ωB97M-V/SMD//B3LYP-D4 with 12 explicit outer waters and a learned potential's vibrations gives the aqueous conversion of [SnF2(H2O)] (trigonal pyramidal, singlet) to [SnF2(H2O)2] (seesaw, singlet) (balanced by liquid water) (remark: not checked against measurements; unsure by about 10 kJ/mol) a standard Gibbs energy change at 25 °C of 19.0 kJ/mol. optB88-vdW//rev-vdW-DF2 gives the reaction RuO(Me-amd)* → Ru(Me-amd)* + O* on Ru(10-11) (Me-amd: N,N'-dimethylacetamidinate) (remark: the same calculation in rev-vdW-DF2 missed its lab check) an activation barrier from the adsorbed reactant of 0.33 eV. PBEsol ΔSCF on r²SCAN+rVV10 geometries predicts that a surface Zn atom (bonded to 4 O, and to Cl of the adsorbate; 1.0 Å below the adsorbate-free surface's top heavy atom) beside the adsorbed product of the step O-H* + MoO2Cl2 → O-MoO2Cl* + HCl on hydroxylated wurtzite ZnO(0001) with a bridging OH density of 5.6 × 10¹⁴ cm⁻² (coverage 0.92 per nm²) (remark: its lab check passed, but had no case like this; the slab has an unscreened polarization field; the slab's own field lowers the top's lines by roughly 0.2 eV against the substrate's; the product may have lower forms) has a core-level Zn 2p3/2 binding-energy shift (relative to the substrate's own line) of 0.28 eV. HSE06-D3(BJ)//r²SCAN+rVV10 predicts that the reaction Cl* + H* → HCl(g) (recombinative desorption) at neighbouring atoms of two dimers in one row (Si-Cl and Si-H) on otherwise clean Si(001)-2×1, with one C atom as the first atom's partner in its dimer (2.36 nm² cell) (remark: not checked against measurements) has a reaction energy (to the separated products) of 2.48 eV. scalar-relativistic r²SCAN predicts that an isolated system of one neutral phosphorus atom and one neutral iron atom (lowest electronic state found, positive if the Fe end is positive) has a dipole moment (1.1 Å apart) of -1.37 D, a dipole moment (1.2 Å apart) of 0.24 D, a dipole moment (1.3 Å apart) of 0.06 D, a dipole moment (1.4 Å apart) of 0.56 D, a dipole moment (1.5 Å apart) of 0.96 D and a dipole moment (1.6 Å apart) of 1.33 D. r²SCAN+rVV10 on rev-vdW-DF2 geometries predicts that an ordered monolayer of the alkene C10H20 (Si-H* + R-CH=CH2 → Si-CH2CH2R*, R = octyl) on H-passivated Si(111) surface with one H per top-layer Si (remark: not checked against measurements; a small difference, which magnifies errors) has a reaction energy per added molecule (on going from 3.13 to 3.91 per nm², negative if favourable) of -2.6 eV and a reaction energy per added molecule (on going from 3.91 to 5.21 per nm², negative if favourable) of -0.2 eV. r²SCAN-D4/SMD//B3LYP-D4 gives the aqueous cleavage of the Si-C bond of SiF-CH2 at a corner of the cage Si4(CH2)6, whose other corners bear H (a cluster model of SiC) by acid hydrolysis with H3O⁺ (3 further explicit waters, etchant at 1 mol/L, direct path with no adduct) (remark: this method missed its lab check; probably too high, as the hydronium must stay beside the bond) a Gibbs energy barrier at 25 °C (largest rise from the reactants or any minimum reached first) of 180.3 kJ/mol and a log10 of the Eyring rate per bond in s⁻¹ (25 °C, 1 mol/L of etchant) of -18.8. PBEsol on rescaled r²SCAN geometries gives O trapped at a vacancy of Al in RhAl (Pm-3m) (O next to 4 Al and 1 Rh, one Rh atom moved from its own site to a site of Al, including the vacancy's formation, O taken from O2 gas, removed Al referred to the pure element) (remark: not checked against measurements) a solution energy (without zero-point energy) of 1.94 eV and a solution energy (with zero-point energy from r2SCAN) of 1.95 eV. r²SCAN predicts that a defect pair of a B-on-Ga substitution and a Li-on-Ga substitution in gallium nitride (GaN) (in its lowest form at each charge) (remark: not checked against measurements) has a relaxation volume (charge -1, Fermi level at the valence band top) of -10.9 Å³, a relaxation volume (charge -1, Fermi level at the conduction band bottom) of -16.6 Å³, a slope of the formation energy with tensile biaxial strain in the (001) plane (charge -1, Fermi level at the valence band top) of 217 meV/%, a slope of the formation energy with tensile strain under uniaxial stress along [100] (charge -1, Fermi level at the valence band top, minimum over orientations) of 49 meV/% and a slope of the formation energy with tensile strain under uniaxial stress along [100] (charge -1, Fermi level at the valence band top, maximum over orientations) of 93 meV/%. ωB97M-V/SMD//B3LYP-D4 with no outer waters gives the aqueous conversion of [Ce(NH3)(H2O)8]³⁺ (tricapped trigonal prismatic, doublet) to [Ce(NH3)(H2O)6]³⁺ (capped octahedral, doublet) (balanced by liquid water) (remark: not checked against measurements) a standard Gibbs energy change at 25 °C of 8.4 kJ/mol. r²SCAN on r²SCAN+rVV10 geometries gives a C atom (bonded to 3 H and C) of intact adsorbed acetic acid on bare CoSi2(111), ending in a Si-Co-Si trilayer (coverage 0.91 per nm²) (remark: at best metastable, as a reacted form is lower; the hole is probably overscreened in this small cell; a charge-transfer final state, so the main line may lie higher) a Bader charge of C (with the core hole, counting its charge) of -1.11 e and an adsorbate's gain of Bader electrons with the core hole (which overstates the charge transfer) of 0.61. r²SCAN+rVV10//rev-vdW-DF2 predicts that the reaction Ni(CH3N(CH2)CH2CH(CH3)O)(dmap)* → Ni(dmap)* + CH3N(CH2)CH2CH(CH3)O* on Ni-terminated δ-Ni2Si(100) (axes b < a < c) (dmap: 1-dimethylamino-2-propoxide) (remark: this method puts whole depositions too far uphill) has a reaction energy (each species adsorbed separately) of -0.76 eV.